Computed values

| formula | space group | case | theory | electronic density of states near the Fermi level (within about 0.2 eV) [states/eV per atom] |
|---|---|---|---|---|
| TaMoS4 | Pmma | sheet, 3 layers | vdW-DF3-opt2 | 0.476 |